{"formula": "K3AlF6 (potassium hexafluoroaluminate)", "sg": "No. 225", "case": "relaxed from Immm", "xc": "GW (G0W0 from PBE)", "remark": "doubtful: differences from other cells or methods may come from unequal k-meshes, smearings or other settings", "calculated minimum direct band gap [eV]": 10.33}
{"formula": "Fe2PtAlC", "sg": "No. 123", "xc": "DFT-r2SCAN", "remark": "doubtful", "single-crystal elastic constant C44 [GPa]": 38.83, "m_L (most magnetic element) [μB]": 0.017, "Poisson's ratio (Voigt–Reuss–Hill average)": 0.380, "longitudinal wave velocity of the polycrystalline aggregate [km/s]": 5.145, "shear sound speed (polycrystalline) [km/s]": 2.265, "elastic-constant Debye temperature T_D [K]": 331.2}
{"formula": "Ga3Al2N4Sb", "sg": "Cm", "case": "+3% biaxial strain in the (001) plane, other dimensions held", "xc": "SG4", "DOS near E_F (about ±0.2 eV) [states/eV per atom]": 0.192}
{"formula": "RuAl5", "sg": "No. 164", "xc": "rev-vdW-DF2", "calculated bandgap energy [eV]": 0.00}
{"formula": "HfCl4 (hafnium tetrachloride)", "sg": "No. 13", "case": "+2% biaxial strain in (001), no Poisson relaxation", "xc": "DFT (LDA)", "remark": "doubtful", "harmonic mean of the directional hole effective masses [m_0]": 1.849}
{"formula": "Co7Sn", "sg": "No. 225", "xc": "MACE-MPA-0 (machine-learned potential)", "incompressibility [GPa]": 176}
{"formula": "Cd4BeSTe4", "sg": "No. 160", "xc": "DFT-HSE06", "calculated minimum direct band gap [eV]": 1.330}
{"formula": "BaGa2GeO6", "sg": "R-3", "xc": "DFT-PBEsol", "remark": "without LO-TO splitting", "highest optical phonon frequency at Γ [cm⁻¹]": 610}
{"formula": "TiVCr", "sg": "Imma", "xc": "DFT-r2SCAN", "DOS near E_F (about ±0.2 eV) [states/eV per atom]": 0.906, "Voigt–Reuss–Hill shear modulus [GPa]": 57.12, "VRH-averaged elastic modulus E [GPa]": 154.3, "Poisson's ratio (Voigt–Reuss–Hill average)": 0.350, "longitudinal wave velocity of the polycrystalline aggregate [km/s]": 6.452, "shear sound speed (polycrystalline) [km/s]": 3.097}
{"formula": "LiNbO3-type MgTiO3", "sg": "R3c", "case": "+1% biaxial strain in the (0001) plane", "xc": "DFT-PBEsol", "remark": "doubtful", "average electron effective mass [m_0]": 1.86}
{"formula": "Ta4FeP", "sg": "No. 124", "case": "+2.4% isotropic strain within the (001) plane", "xc": "vdW-DF-cx", "DOS near E_F (about ±0.4 eV) [states/eV per atom]": 0.887}
{"formula": "Ba2ZnO3", "sg": "Immm", "case": "+2% uniaxial strain along [100]", "xc": "DFT-PBEsol", "average electron effective mass [m_0]": 0.58}
{"formula": "CaZnO2", "sg": "Pmmn", "xc": "MACE-MPA-0 (machine-learned potential)", "volume per atom [Å³ per atom]": 12.1}
{"formula": "PbGeAs2O8", "sg": "No. 12", "xc": "DFT-PBEsol", "remark": "without LO-TO splitting", "highest optical phonon frequency at Γ [cm⁻¹]": 903}
{"formula": "HfTiN", "sg": "No. 129", "case": "lattice parameters set to HfCrN values", "xc": "DFT-PBEsol", "remark": "doubtful", "incompressibility [GPa]": 290}
{"formula": "ordered GaTe0.25S0.75", "sg": "No. 6", "case": "+1.12% [100]/[010] shear strain", "xc": "r2SCAN+D3(BJ)", "harmonic mean of the directional hole effective masses [m_0]": 0.435, "energy difference ΔE with respect to the unstrained lattice [meV per atom]": 0.353, "shear stress [GPa]": 0.428}